DFT results

Mo(CO)6 adsorbed on a full inhibitor layer of butylphosphonic acid (bound by BuPO3H2 → PC4H10O3* + ½ H2; 5.6 per nm²), less one molecule per cell, on pristine TiN(100) (in-plane cell area 1.78 nm², pressure of the gas 10 Pa) was studied in transition-state theory on rev-vdW-DF2//r²SCAN+rVV10 (remark: not checked against measurements; its electronic state is in doubt; with estimated vibrations), where its base-10 logarithm of the equilibrium fractional coverage of the intact adsorbate at 250 °C, without reactions equals -9.0.

The reaction MoO2Cl2 → MoO2Cl* + Cl* at a full inhibitor layer of acetic acid (bound by AcOH → C2H3O2* + ½ H2; 7.2 per nm²), less one molecule per cell, on pristine Pt(111) (in-plane cell area 1.67 nm², pressure of the gas 10 Pa) was studied in transition-state theory on r²SCAN+rVV10 (remark: not checked against measurements; an inhibitor lifts off the surface, over an unknown barrier; from a constrained structure, not a true saddle; includes a rearrangement of the surface; the inhibitors move aside, over an unknown barrier; the product can fall back, so it assumes a further step that takes 1 s; the top may be a constrained point on the way into the layer; with estimated vibrations), where its base-10 logarithm of the per-site net rate in s⁻¹ at 250 °C, assuming no competing reactions equals -5.8, its base-10 logarithm of the per-site net rate in s⁻¹ at 400 °C, assuming no competing reactions equals -7.4 and its base-10 logarithm of the per-site net rate in s⁻¹ at 550 °C, assuming no competing reactions equals -8.4.

H2O adsorbed on a full inhibitor layer of butylphosphonic acid (bound by BuPO3H2 + OH* → PC4H10O3* + H2O; 1.4 per nm²) on native oxide of tungsten, modeled as amorphous WO3 with 4.1 OH per nm² (in-plane cell area 1.46 nm², pressure of the gas 10 Pa) was studied in transition-state theory on r²SCAN+rVV10 (remark: this method missed its lab check on layers' densities and losses; one patch of a glass that a learned potential made), where its base-10 logarithm of the equilibrium fractional coverage of the intact adsorbate at 250 °C, without reactions equals -6.3.

Within transition-state theory on rev-vdW-DF2//r²SCAN+rVV10, the reaction Ru(cymene)(chd·H)* + H2 → Ru(chd·H)(H2)* + cymene (with further changes of bonds) on Si(100)-(2×1), with one H on each dimer atom, carrying the product of Si-H* + Ru(cymene)(chd) → Si-Ru(cymene)(chd·H)* (1.18 nm² cell, gas at 10 Pa) (remark: not checked against measurements; a lower path may exist; the precursor's own reaction is doubtful; with estimated vibrations) is found to have a decadic logarithm of the rate coefficient in s⁻¹ for reaction out of the adsorbed state at 250 °C of -0.2.

The reaction Mo(MeCp)(CO)2(NO) → Mo(MeCp)(CO)(NO)* + CO (Mo(MeCp)(CO)2(NO) = dicarbonyl(methylcyclopentadienyl)(nitrosyl)molybdenum) at a full inhibitor layer of (dimethylamino)trimethylsilane (bound by SiMe3(NMe2) + H* → SiC3H9* + C2H7N; 2.8 per nm²), less one molecule per cell, on a-SiO2 (4.1 OH/nm²) (A = 1.45 nm² per cell) was studied in rev-vdW-DF2//r²SCAN+rVV10 (remark: not checked against measurements; one patch of a glass that a learned potential made; the slab has a lower form), where its reaction energy to the adsorbed products, relative to the separated reactants equals 1.11 eV and its reaction energy to the fully separated products, referenced to the separated reactants equals 1.27 eV.

Within transition-state theory on rev-vdW-DF2//r²SCAN+rVV10, the reaction HfCl4 → HfCl3* + Cl* at a full inhibitor layer of aniline (bound by aniline + OH* → C6H6N* + H2O; 3.3 per nm²), less one molecule per cell, on La2O3(0001) (hexagonal, hydroxylated, 10.0 OH/nm²) (in-plane cell area 1.20 nm², pressure of the gas 10 Pa) (remark: not checked against measurements; from a constrained structure, not a true saddle; the inhibitors move aside, over an unknown barrier; the slab has a lower form; the surface has many forms, and lower ones may exist; with estimated vibrations) is found to have a decadic logarithm of the rate coefficient in s⁻¹ for reaction out of the adsorbed state at 250 °C of 8.1.

Within transition-state theory on r²SCAN+rVV10, the reaction [C7H7N]H* + Ru(EtCp)2 → [C7H7N]Ru(EtCp)* + EtCpH (Ru(EtCp)2 = bis(ethylcyclopentadienyl)ruthenium) at a full inhibitor layer of p-toluidine (bound by toluidine → C7H8N* + ½ H2; 1.9 per nm²) on pristine Ru(0001) (in-plane cell area 1.57 nm², pressure of the gas 10 Pa) (remark: not checked against measurements; with estimated vibrations) is found to have a log10 A (s⁻¹), reaction from the adsorbed state, 250 °C of 12.8 and a decadic logarithm of the rate coefficient in s⁻¹ for reaction out of the adsorbed state at 250 °C of -14.1.

Within ωB97M-V//r²SCAN+rVV10, the reaction O-H* + HfCpCl3 → O-HfCl3* + CpH (HfCpCl3 = trichloro(cyclopentadienyl)hafnium) at a full inhibitor layer of aniline (bound by aniline + OH* → C6H6N* + H2O; 4.2 per nm²) on a-HfO2 (6.7 OH/nm²) (A = 1.19 nm² per cell) (remark: not checked against measurements; a surface atom is drawn up, over an unknown barrier; from a constrained structure, not a true saddle; one patch of a glass that a learned potential made; the inhibitors move aside, over an unknown barrier) is found to have an apparent activation energy relative to the separated reactants of 3.41 eV, an activation barrier from the adsorbed state of 4.10 eV and an inhibitor-induced shift in transition-state energy (inhibited minus uninhibited surface, each at its best site) of 4.54 eV.